Calculated properties

| Crystal | Space group | Case | Theory | Remark | Isotropic ²⁹Si hyperfine coupling a [MHz] | Axial ²⁹Si hyperfine coupling b (A∥ = a + 2b) [MHz] |
|---|---|---|---|---|---|---|
| 4H-silicon carbide | - | Ti_{Si}-Si_{C}, 4H polytype, charge +3, spin 1/2, on the quasi-cubic site of C and the quasi-cubic site of Si, about Cs symmetry, nucleus: Si with 4 C at 1.85 to 1.92 Å, 2.81 Å from the atom with the most spin, mean of 2 alike | PBEsol on HSE06 geometries | the ground state is unsure; the isotropic part lacks core polarization | -11.7 | -0.42 |
| silicon-I | - | Cr_{i}-Ga_{Si}, charge +1, spin 2, about Cs symmetry, nucleus: Si with 4 Si at 2.33 to 2.36 Å, 4.85 Å from the atom with the most spin, mean of 2 alike | DD-PBE0 on HSE06 geometries | the isotropic part lacks core polarization | -5.90 | -0.50 |
| α-quartz silica | - | Mg_{Si}-Ga_{Si}, charge 0, spin 1/2, about C1 symmetry, nucleus: Si with 4 O at 1.60 to 1.62 Å, 3.58 Å from the atom with the most spin | DD-PBE0 on HSE06 geometries | the isotropic part lacks core polarization | 0.23 | -0.31 |
| zircon-type ZrSiO4 | - | N_{O}, charge +2, spin 1/2, about C1 symmetry, nucleus: Si with 4 O at 1.60 to 1.78 Å, 2.58 Å from the atom with the most spin | r2SCAN on HSE06 geometries | a lower, rearranged state exists; the isotropic part lacks core polarization | -26.2 | -3.54 |
| β-silicon nitride | P6_3/m | Ti_{Si}-P_{Si}, charge 0, spin 1/2, about C1 symmetry, nucleus: Si with 4 N at 1.73 to 1.74 Å, 4.59 Å from the atom with the most spin | r2SCAN on HSE06 geometries | the isotropic part lacks core polarization | -15.5 | -0.98 |
| hafnon (hafnium silicate) | - | Ti_{Hf}-Si_{Hf}, charge -1, spin 1/2, about Cs symmetry, nucleus: Si with 4 O at 1.63 to 1.65 Å, 3.12 Å from the atom with the most spin | PBEsol on HSE06 geometries | the isotropic part lacks core polarization | -6.17 | -0.64 |
| zinc-blende SiGe | F-43m | Au_{Si}, an ordered alloy, charge 0, spin 1/2, about Cs symmetry, nucleus: Si with 4 Ge at 2.38 to 2.41 Å, 2.38 Å from the atom with the most spin, mean of 2 alike | r2SCAN on HSE06 geometries | not the lowest state that a search found; the ground state is unsure; sensitive to the k-mesh; the isotropic part lacks core polarization | -16.1 | -4.07 |